{"formula": "one Ca atom on free-standing monolayer 1H-TaS2 with O in place of one S of the upper face", "xc": "RPBE on rev-vdW-DF2 geometries", "remark": "not checked against measurements", "barrier to pass through the sheet from where it lands (from above) [eV]": 5.18, "barrier to pass through the sheet from where it lands (from below) [eV]": 4.77}
{"formula": "a free-standing (010) film of 6 cation layers cut from polar orthorhombic (Pmn21) HfO2", "case": "indexed on a 3.4 × 5.1 × 3.8 Å cell, with 2 H2O taken up on each face per 26 Å² cell", "xc": "r2SCAN+rVV10", "remark": "not checked against measurements", "change from the bulk in the spacing between cation layers 1 and 2 (counted from the surface, mean of both faces) [%]": 1.4, "change from the bulk in the spacing between cation layers 2 and 3 (counted from the surface, mean of both faces) [%]": 0.0, "change from the bulk in the spacing between cation layers 3 and 4 (counted from the surface, mean of both faces) [%]": 0.1}
{"formula": "cubic RuTi", "sg": "No. 221", "case": "zirconium diffusing by the vacancy mechanism, on Ti's site, paired with a vacancy of Ti", "xc": "r²SCAN", "remark": "not checked against measurements", "solute-vacancy binding energy (positive if they attract) [eV]": 0.18}
{"formula": "orthorhombic MoN", "sg": "No. 62", "case": "interstitial carbon (C_i), most stable site, C takes a site of N and pushes that atom out, C next to 6 Mo, host N displaced off the lattice sites", "xc": "r²SCAN", "vibrational energy ħω of C in the fixed host (lowest of three modes) [meV]": 67, "vibrational energy ħω of C in the fixed host (middle of three modes) [meV]": 75, "vibrational energy ħω of C in the fixed host (highest of three modes) [meV]": 86}